With r2SCAN+rVV10, we obtain for Ti-doped polar orthorhombic ZrO2 (Pca2₁) with Ti on 18.8% of cation sites (fully relaxed, single Zr26Ti6O64 SQS) (remark: not checked against measurements) a mean optical dielectric constant of 5.35.
With r2SCAN+rVV10, we obtain for P21/c Hf0.5Zr0.5O2 with 12.5% of the cations replaced by La and 12.5% by Nb (fully relaxed, single Hf12Zr12La4Nb4O64 SQS) (remark: not checked against measurements; the monoclinic phase is strongly distorted) a mean optical dielectric constant of 4.87.
With DFT (PBEsol), we obtain for ZrO2 in the tetragonal P42/nmc phase with 6.25% lanthanum and 3.12% molybdenum substitution on the cation sublattice (fully relaxed, single Zr29La2MoO64 SQS) (remark: not checked against measurements) a mean optical dielectric constant of 5.61.
Calculations on monoclinic ZrO2, space group P21/c, doped with boron (6.25% of cation sites) and containing 1.56% compensating oxygen vacancies (fully relaxed, single Zr30B2O63 SQS) with DFT-LDA (remark: not checked against measurements) yield a mean optical dielectric constant of 5.10.
Calculations on tetragonal (P42/nmc) ZrO2 with Mg on 6.25% of the cation sites and compensating vacancies on 3.12% of the O sites (clamped to the polar phase's (111) plane at 0% biaxial strain, in its own lowest orientation, one quasi-random Zr30Mg2O62 cell) with DFT (r2SCAN) (remark: not checked against measurements) yield a mean optical dielectric constant of 4.91.
Calculations on monoclinic (P21/c) ZrO2 with S on 6.25% of the anion sites (σ = 0, Zr32O60S4 supercell) with hybrid DFT (HSE06) (remark: not checked against measurements) yield a mean optical dielectric constant of 4.97.
Calculations on tetragonal (P42/nmc) HfO2 doped with 6.25 at.% Sn (cation basis) (in-plane lattice fixed to the polar phase's (111) plane at -2% biaxial strain, most stable orientation of this phase, one Hf30Sn2O64 special quasirandom structure) with DFT-LDA (remark: not checked against measurements; the tetragonal cell is distorted, and is tetragonal only on average) yield a mean optical dielectric constant of 5.04.
Calculations on Al-doped polar orthorhombic Hf0.5Zr0.5O2 (Pca2₁) with Al on 18.8% of cation sites and charge-compensating vacancies on 4.69% of O sites (fully relaxed, single Hf13Zr13Al6O61 SQS) with DFT-LDA (remark: not checked against measurements) yield a mean optical dielectric constant of 4.95.
Calculations on Sr-doped polar orthorhombic Hf0.5Zr0.5O2 (Pca2₁) with Sr on 3.12% of cation sites and charge-compensating vacancies on 1.56% of O sites (fully relaxed, single Zr16Hf15SrO63 SQS) with DFT (r2SCAN) (remark: not checked against measurements) yield a mean optical dielectric constant of 4.82.
With DFT-LDA, we obtain for tetragonal (P42/nmc) Hf0.5Zr0.5O2 with Gd on 6.25% of the cation sites and Ta on 6.25% of the cation sites (stress-free, one quasi-random Hf14Zr14Gd2Ta2O64 cell) (remark: not checked against measurements) a mean optical dielectric constant of 5.41.
With hybrid DFT (HSE06), we obtain for monoclinic (P21/c) HfO2 with Zr on 50% of the cation sites (stress-free, one quasi-random Hf16Zr16O64 cell) (remark: not checked against measurements) a mean optical dielectric constant of 4.39.
Calculations on Sc,F-codoped polar orthorhombic HfO2 (Pca2₁) with Sc on 6.25% of cation sites and F on 3.12% of anion sites (fully relaxed, single Hf30Sc2O62F2 SQS) with DFT (r2SCAN) (remark: not checked against measurements) yield a mean optical dielectric constant of 4.64.
With hybrid DFT (HSE06), we obtain for tetragonal (P42/nmc) HfO2:Mn with Mn at a cation-site fraction of 9.38% and compensating V_O at an O-site fraction of 4.69% (fully relaxed, single Hf29Mn3O61 SQS) (remark: not checked against measurements; the tetragonal cell is distorted, and is tetragonal only on average) a mean optical dielectric constant of 4.36.
With DFT (PBEsol), we obtain for Ce-doped polar orthorhombic HfO2 (Pca2₁) with Ce on 9.38% of cation sites (fully relaxed, single Hf29Ce3O64 SQS) (remark: not checked against measurements) a mean optical dielectric constant of 5.41.
With DFT (r2SCAN), we obtain for tetragonal (P42/nmc) HfO2 with Gd on 12.5% of the cation sites and compensating vacancies on 3.12% of the O sites (clamped to the polar phase's (111) plane at +2% biaxial strain, in its own lowest orientation, one quasi-random Hf28Gd4O62 cell) (remark: not checked against measurements; the tetragonal cell is distorted, and is tetragonal only on average) a mean optical dielectric constant of 4.60.
Calculations on tetragonal (P42/nmc) Hf0.75Zr0.25O2:Sr with Sr at a cation-site fraction of 3.12% and compensating V_O at an O-site fraction of 1.56% (fully relaxed, single Hf23Zr8SrO63 SQS) with DFT (PBEsol) (remark: not checked against measurements; the tetragonal cell is distorted, and is tetragonal only on average) yield a mean optical dielectric constant of 5.21.
With r2SCAN+rVV10, we obtain for monoclinic (P21/c) HfO2 with V on 3.12% of cation sites and N on 1.56% of anion sites (fully relaxed, single Hf31VO63N SQS) (remark: not checked against measurements) a mean optical dielectric constant of 4.69.
Calculations on monoclinic HfO2, space group P21/c, doped with gadolinium (12.5% of cation sites) and containing 3.12% compensating oxygen vacancies (fully relaxed, single Hf28Gd4O62 SQS) with hybrid DFT (HSE06) (remark: not checked against measurements) yield a mean optical dielectric constant of 4.18.
With DFT-LDA, we obtain for tetragonal ZrO2 in P42/nmc with Gd at 12.5% and Ce at 6.25% of the cation sites and O vacancies at 3.12% of the O sites for charge neutrality (fully relaxed, single Zr26Gd4Ce2O62 SQS) (remark: not checked against measurements) a mean optical dielectric constant of 5.57.
Calculations on monoclinic HfO2, space group P21/c, doped with aluminum (18.8% of cation sites) and containing 4.69% compensating oxygen vacancies (fully relaxed, single Hf26Al6O61 SQS) with r2SCAN+rVV10 (remark: not checked against measurements) yield a mean optical dielectric constant of 4.27.
Calculations on monoclinic Hf0.5Zr0.5O2, space group P21/c, doped with lutetium (18.8% of cation sites) and containing 4.69% compensating oxygen vacancies (fully relaxed, single Hf13Zr13Lu6O61 SQS) with hybrid DFT (HSE06) (remark: not checked against measurements; the monoclinic phase is strongly distorted) yield a mean optical dielectric constant of 4.19.
Calculations on tetragonal (P42/nmc) ZrO2 with Gd on 3.12% of the cation sites, Sc on 3.12% of the cation sites and compensating vacancies on 1.56% of the O sites (stress-free, one quasi-random Zr30GdScO63 cell) with DFT (r2SCAN) (remark: not checked against measurements) yield a mean optical dielectric constant of 5.02.
With DFT (r2SCAN), we obtain for ZrO2 in the tetragonal P42/nmc phase with 12.5% lutetium and 12.5% niobium substitution on the cation sublattice (fully relaxed, single Zr24Lu4Nb4O64 SQS) (remark: not checked against measurements) a mean optical dielectric constant of 5.07.
With DFT (r2SCAN), we obtain for monoclinic (P21/c) ZrO2 with La on 3.12% of cation sites and Cl on 1.56% of anion sites (fully relaxed, single Zr31LaO63Cl SQS) (remark: not checked against measurements) a mean optical dielectric constant of 4.89.
Calculations on tetragonal (P42/nmc) HfO2:Ca with Ca at a cation-site fraction of 3.12% and compensating V_O at an O-site fraction of 1.56% (fully relaxed, single Hf31CaO63 SQS) with r2SCAN+rVV10 (remark: not checked against measurements) yield a mean optical dielectric constant of 4.70.
With DFT-LDA, we obtain for B-doped polar orthorhombic HfO2 (Pca2₁) with B on 6.25% of cation sites and charge-compensating vacancies on 1.56% of O sites (fully relaxed, single Hf30B2O63 SQS) (remark: not checked against measurements) a mean optical dielectric constant of 4.99.
With r2SCAN+rVV10, we obtain for Dy-doped polar orthorhombic HfO2 (Pca2₁) with Dy on 6.25% of cation sites and charge-compensating vacancies on 1.56% of O sites (fully relaxed, single Hf30Dy2O63 SQS) (remark: not checked against measurements) a mean optical dielectric constant of 4.68.
Calculations on tetragonal (P42/nmc) ZrO2 with Nb on 12.5% of the cation sites and compensating vacancies on 3.12% of the cation sites (stress-free, one quasi-random Zr27Nb4O64 cell) with DFT (r2SCAN) (remark: not checked against measurements; the tetragonal cell is distorted, and is tetragonal only on average) yield a mean optical dielectric constant of 5.16.
With r2SCAN+rVV10, we obtain for tetragonal (P42/nmc) ZrO2:Ga with Ga at a cation-site fraction of 6.25% and compensating V_O at an O-site fraction of 1.56% (in-plane lattice fixed to the polar phase's (111) plane at 0% biaxial strain, most stable orientation of this phase, one Zr30Ga2O63 special quasirandom structure) (remark: not checked against measurements) a mean optical dielectric constant of 5.02.
With DFT (PBEsol), we obtain for tetragonal (P42/nmc) Hf0.5Zr0.5O2:Fe with Fe at a cation-site fraction of 18.8% and compensating V_O at an O-site fraction of 4.69% (fully relaxed, single Hf13Zr13Fe6O61 SQS) (remark: not checked against measurements; the tetragonal cell is distorted, and is tetragonal only on average; the gap is narrow, which makes responses unsure) a mean optical dielectric constant of 5.76.
Calculations on tetragonal (P42/nmc) HfO2:La with La at a cation-site fraction of 6.25% and compensating V_O at an O-site fraction of 1.56% (in-plane lattice fixed to the polar phase's (111) plane at +1% biaxial strain, most stable orientation of this phase, one Hf30La2O63 special quasirandom structure) with DFT (PBEsol) (remark: not checked against measurements; the tetragonal cell is distorted, and is tetragonal only on average) yield a mean optical dielectric constant of 5.10.
With DFT-LDA, we obtain for monoclinic (P21/c) ZrO2 with N on 3.12% of the anion sites and H on 3.12% of the anion sites (σ = 0, Zr32O60N2H2 supercell) (remark: not checked against measurements) a mean optical dielectric constant of 5.43.